DFT results

Q: What does r²SCAN+rVV10 give for Mg2Pb2As3P (space group C2, No. 5)?
A: The mass per unit volume is 5.30 g cm⁻³, the energy above the convex hull of competing phases is 169 meV/atom and the cohesive energy (E_coh) is 3.05 eV per atom.

Q: What does r²SCAN give for Ba2Bi2O5 (space group P2_1/c, No. 14)?
A: The mass per unit volume is 7.56 g cm⁻³, the energy above the convex hull of competing phases is -21 meV/atom and the cohesive energy (E_coh) is 4.63 eV per atom.

Q: What does r²SCAN give for Ca3Ni4Ge4 (space group Immm, No. 71)?
A: The mass per unit volume is 5.40 g cm⁻³, the energy above the convex hull of competing phases is 27 meV/atom, the cohesive energy (E_coh) is 4.22 eV per atom and the density of states at the Fermi level is 0.54 per eV per atom.

Task: estimate the r²SCAN+rVV10 result for ScTi (space group P-6m2).
Answer: mass per unit volume 3.73 g cm⁻³, energy above the convex hull of competing phases 125 meV/atom, cohesive energy (E_coh) 4.44 eV per atom and density of states at the Fermi level 1.14 per eV per atom

Task: estimate the r²SCAN result for B27 YCu.
Answer: mass per unit volume 5.89 g cm⁻³, energy above the convex hull of competing phases -39 meV/atom, cohesive energy (E_coh) 4.26 eV per atom and density of states at the Fermi level 0.64 per eV per atom

Q: What does r²SCAN+rVV10 give for Ba2CaP2 (space group P2_1/c, No. 14)?
A: The mass per unit volume is 3.78 g cm⁻³, the energy above the convex hull of competing phases is 0 meV/atom and the cohesive energy (E_coh) is 4.06 eV per atom.

Task: estimate the r²SCAN+rVV10 result for Tb3P2S (space group Immm, No. 71).
Answer: mass per unit volume 7.09 g cm⁻³, energy above the convex hull of competing phases -6 meV/atom and density of states at the Fermi level 0.23 per eV per atom

Q: What does r²SCAN give for laurite (RuS2)?
A: The mass per unit volume is 6.14 g cm⁻³, the energy above the convex hull of competing phases is -413 meV/atom and the cohesive energy (E_coh) is 4.77 eV per atom.
Experiment gives it a density of 6.248 g/cm³ (pyrite, 298 K, X-ray diffraction) and a cohesive energy of 4.88 eV per atom.